Simulation summary

crystal & symmetry & functional & result \\
\hline
CsBiCo2Br8 & R-3 & r2SCAN+U+rVV10 & unsigned on-site spin magnetic moment (Co, w/ SOC) 2.57 μ_B \\
BaNpCl$_6$ & R$\bar{3}$, rhombohedral & r2SCAN+rVV10 & unsigned on-site spin magnetic moment (Np, w/ SOC) 2.72 μ_B; net μ$_{spin}$ (SOC) 2.87 μB per formula unit \\
PbMnPa$_2$O$_8$ & Cmmm, orthorhombic & r²SCAN & unsigned on-site spin magnetic moment (Mn, w/ SOC) 3.25 μ_B \\
Ta2NbRuPt2 & Pmma & r²SCAN & unsigned on-site spin magnetic moment (Nb, w/ SOC) 0.29 μ_B \\
Mn$_2$UPuO$_8$ & Cmmm, orthorhombic & r2SCAN+U & unsigned on-site spin magnetic moment (Mn, w/ SOC) 3.71 μ_B; unsigned on-site spin magnetic moment (U, w/ SOC) 0.19 μ_B; unsigned on-site spin magnetic moment (Pu, w/ SOC) 2.74 μ_B; net μ$_{spin}$ (SOC) 11.85 μB per formula unit \\
RbCuPaS$_3$ & Cmcm, orthorhombic & r2SCAN+rVV10 & unsigned on-site spin magnetic moment (Pa, w/ SOC) 0.83 μ_B \\
Na$_4$NpO$_4$ & C2/m, monoclinic & r²SCAN & unsigned on-site spin magnetic moment (Np, w/ SOC) 2.40 μ_B \\
CsKNpS$_3$ & C2/c, monoclinic & r2SCAN+rVV10 & unsigned on-site spin magnetic moment (Np, w/ SOC) 2.70 μ_B; net μ$_{spin}$ (SOC) 2.88 μB per formula unit \\